Calculated properties

[LAK on r2SCAN geometries] a-GaZnO (Ga:Zn = 5:1), Ga atom (bonded to 4 O; 3.34 Å from the defect) at an O vacancy holding two H (charge +2; as one H on metal and a hydroxyl; the missing O was bonded to 3 Ga; nearest metals Ga at 1.8 Å, Ga at 1.8 Å, Ga at 2.5 Å, Ga at 3.3 Å and Ga at 3.4 Å) (remark: such values missed their lab check; a learned potential made the glass): quadrupole coupling C_Q of ⁷¹Ga = 25.8 MHz